DFT results

rhombohedral Mg₂ScBiO₆ (R3, rhombohedral), Sn_{Bi} center, 1 out of 4 by optB86b-vdW → net μ_spin per cell 0.999 Bohr magnetons, maximum local spin moment 0.119 Bohr magnetons
MgSn2O3 (Pmmn) by r2SCAN+D3(BJ) → theoretical width of the largest electronic gap close to EF 1.204 eV, theoretical HOMO-LUMO gap 1.204 eV